Calculated properties

[r2SCAN+rVV10] Cl₂F₁₆O₈Pb₉ (space group No. 148): shortest Cl–O bond length = 1.45 Å, shortest Pb–F bond length = 2.33 Å